## a-InGaZnO4 at a low density of 5.53 g/cm³, O atom (bonded to 2 In and 1 Ga; 2.81 Å from the defect) at an O vacancy (charge +2; the missing O was bonded to 3 In and 1 Ga; nearest metals Ga at 2.1 Å, In at 2.3 Å, In at 2.6 Å, In at 2.6 Å and Ga at 3.3 Å)
r²SCAN results
remark: such values missed their lab check; a learned potential made the glass; includes a lasting rearrangement of the glass
oxygen-17 quadrupolar coupling C_Q: 6.33 MHz
electric field gradient asymmetry parameter: 0.17